Calculated properties

formula; system; functional; remark; result
reaction EtCpH* → (EtCp)* + H* on Ni/Si-terminated NiSi(111) precovered with 1.9 (EtCp) per nm²; 1.54 nm² cell, EtCpH: 1-ethylcyclopentadiene; rev-vdW-DF2; not checked against measurements; reaction energy (each species adsorbed separately) -0.58 eV
step in which adsorbed AlH(CH3)2 and adsorbed RuF5 react to give adsorbed AlH(CH3)2F and adsorbed RuF4 on Al/Ru-terminated RuAl(110); -; RPBE//rev-vdW-DF2; this method puts whole depositions too far uphill; reaction energy (each species adsorbed separately) -0.89 eV
bare (100) surface of Si0.5Ge0.5, p(2×2) reconstructed with tilted dimers; "etch step (*Ge)2(*SiCl)GeCl → the surface without it + GeCl2(g) (GeCl2 leaving, with its neighbour's Cl; once the site has reacted with 1 Cl2), 1.22 nm² cell"; r²SCAN+rVV10; "this method missed its lab check on desorption; for the first to leave a perfect terrace; one random arrangement of the alloy"; reaction energy (to the separated products) 4.72 eV
elementary step Al(CH3CH(CH2)CH3)3I(ads) → Al(CH3CH(CH2)CH3)3(ads) + I(ads) on η2-CuAl(001) with Al/Cu termination, axes ordered b < c < a; -; RPBE//rev-vdW-DF2; "this method puts whole depositions too far uphill; a pose with a barely broken bond is lower"; reaction energy (each species adsorbed separately) -0.14 eV